Simulation summary

MnSe (manganese(II) selenide) [P-3m1], neutral O_i center, calculated in a cell of 36 atoms
functional: PBEsol
remark: doubtful: the moment doesn't fit the electron count, so bands are partly filled on this k-mesh
total spin moment per cell: 0.610 Bohr magnetons
largest on-site spin moment: 3.929 Bohr magnetons

rhombohedral Bi [R-3m], (0001) surface, 15.5 Å film
functional: PBE
remark: doubtful: it includes the strain energy of another functional's geometry
E_surf: 0.17 J/m^2
expt.: Bi (phase not stated): mean surface energy = 0.521 J/m² (512 K, in vacuum or argon)

Ga13Ge2 [R-3m], N_Ga center (next to 2 Ge), site fraction 1/26
functional: r2SCAN
unit-cell edge length a: 8.278 Å
c: 17.49 Å
mean distance between the dopant and its 2 nearest neighbours: 1.759 Å
relative change in mean atomic volume: -0.840 %

GeSSe [P3m1], 2D slab, 3 monolayers
functional: r2SCAN+D3(BJ)
energy of cleavage: 0.34 J/m^2

Pt3SSe3Te2 [P3m1], neutral V_Pt center (next to 6 Se), calculated in a cell of 36 atoms
functional: LDA
electronic density of states near the Fermi level (within about 0.4 eV): 0.388 states/eV per atom

rock-salt YBi [Fm-3m], neutral H interstitial, 32-atom cell
functional: PBEsol
electronic density of states near the Fermi level (within about 0.4 eV): 0.192 states/eV per atom

LaTe3 (lanthanum tritelluride), neutral V_La center in a sheet, supercell size: 32 atoms, chemical potential limit: Te-rich
functional: MACE-MPA-0 (machine-learned potential)
defect formation enthalpy ΔH_f: 1.37 eV

ordered In0.5Al0.5As0.5Sb0.5 [P3m1], Ge_Sb center, site fraction 1/9
functional: LDA
electronic density of states near the Fermi level (within about 0.4 eV): 0.105 states/eV per atom